Simulation summary

With r2SCAN+rVV10, we obtain for the reaction In-O + H2 → In-H + H-O of one molecule with one In-O bond in In₂O₃ in non-crystalline form (at one 2.13 Å bond picked for a low transition state, with the attacked In bonded to 5 O, and the leaving O to 4 In at angles of 102°, 112° and 141° to the bond) (remark: a learned potential made the glass; other bonds change too; reducing the cations instead may be far more favourable; includes a lasting rearrangement of the glass) a zero-point correction to the transition-state energy (relative to the free gas and the empty glass) of 0.15 eV and a zero-point correction to the reaction energy (from the free gas and the empty glass) of 0.17 eV.

Calculations on the reaction B-O + H2 → B-H + H-O of one molecule with one B-O bond in BSG (Si₃₀B₈O₇₂, B:Si = 4:15) (at one 1.37 Å bond picked for a low transition state, with the attacked B bonded to 3 O, and the leaving O to 1 B and 1 Si at an angle of 125° to the bond) with r2SCAN+rVV10 (remark: the glass is a bond-switching model; the attacked bond doesn't fully break) yield a zero-point correction to the transition-state energy (relative to the free gas and the empty glass) of 0.13 eV and a zero-point correction to the reaction energy (from the free gas and the empty glass) of 0.27 eV.